First-principles data

crystal	symmetry	system	method	formation enthalpy [eV]
In4P3N	P-43m	V_N[0], 32-atom host supercell, chemical potentials taken from the elemental phases	DFT (PBE)	0.91